Computed values

orthorhombic BaPb (100) surface in Cmcm, 10.6 Å film
functional: DFT-PBE
surface energy γ: 0.60 J/m²

CaMgSi in P-6m2, (11-20) surface, 4.6 Å film
functional: vdW-DF-C09
remark: doubtful: it includes the strain energy of another functional's geometry
surface energy γ: 1.02 J/m²

tetragonal LiBeAs (100) surface in P4/nmm, 5.6 Å film
functional: DFT-PBEsol
remark: doubtful: it includes the strain energy of another functional's geometry
surface energy γ: 0.78 J/m²

argutite (germanium oxide), (110) surface, 6.3 Å film
functional: SevenNet-l3i5+D3(BJ) (machine-learned potential)
surface energy γ: 0.99 J/m²

Al2InN3 in P-3m1, (10-10) surface, 7.9 Å film
functional: PET-OMat-S (machine-learned potential)
surface energy γ: 2.63 J/m²

tetragonal Cu<sub>2</sub>TlS<sub>2</sub> (101) surface in I4/mmm, 7.1 Å film
functional: DFT-r2SCAN
remark: doubtful: it includes the strain energy of another functional's geometry
surface energy γ: 0.42 J/m²

trigonal GaAlN<sub>2</sub> (11-20) surface in P3m1, 7.9 Å film
functional: DFT-PBE
remark: doubtful: it includes the strain energy of another functional's geometry
surface energy γ: 2.02 J/m²

orthorhombic RuNi<sub>3</sub> (100) surface in Pmmn, 6.2 Å film
functional: optB88-vdW
remark: doubtful: it includes the strain energy of another functional's geometry
surface energy γ: 2.32 J/m²